InGaO3 (space group Pna21) by the study of doping limits (r2SCAN, against HSE06's band edges) -> n-type pinning energy below the CBM -1.24 eV, p-type Fermi-level pinning energy above the valence-band maximum 1.57 eV